DFT results

compound; case; theory; remark; result
m-hafnium oxide; La_Hf-C_O complex, charge -2, spin 1/2, on the O site with 4 Hf at a mean 2.20 Å, about C1 symmetry, nucleus: C with 3 Hf at 2.15 to 2.20 Å and 1 La at 2.37 Å, part of the defect and with the most spin; DD-PBE0 on HSE06 geometries; -; "isotropic ¹³C hyperfine coupling a 34.2 MHz; axial ¹³C hyperfine coupling b (A∥ = a + 2b) 59.4 MHz; net spin on the atom (in its Voronoi cell) 0.707 electrons"
monoclinic ZrO2 of space group P21/c doped with Y at a 6.25% cation-site fraction and Cl at a 3.12% anion-site fraction; stress-free, one quasi-random Zr30Y2O62Cl2 cell; DFT-r2SCAN; not checked against measurements; energy relative to the polar Pca21 phase -53.4 meV per formula unit
In-Ga-Zn oxide (amorphous, 5:1:3 metal atomic ratio); "O atom (bonded to 3 In and 1 Ga; 3.00 Å from the defect) at an O vacancy holding two H (charge 0; as two H on metals; the missing O was bonded to 2 In and 2 Zn; nearest metals In at 2.1 Å, Zn at 2.3 Å, In at 2.4 Å, Zn at 2.6 Å and Zn at 3.7 Å)"; DFT-r2SCAN; "not checked against measurements; a learned potential made the glass; with the core hole its sign may differ"; "initial-state O 1s binding-energy shift (relative to its element's mean in the defect-free film) -0.27 eV; initial-state O 1s binding-energy shift (relative to the same atom without the defect) 0.04 eV"
F-43m AlP host with zinc incorporated at 3.12% of the aluminum lattice positions (7.6×10²⁰ cm⁻³); periodic array of neutral dopants, at the undoped r2SCAN lattice, no spin-orbit coupling; HSE06 on r²SCAN geometries; this method missed its lab check; "computed change in the band gap (undoped host with as many holes in jellium) 0.005 eV; optical effective mass (undoped host with as many holes in jellium) 0.613 m_e; unscreened plasma energy (undoped host with as many holes in jellium) 1.31 eV"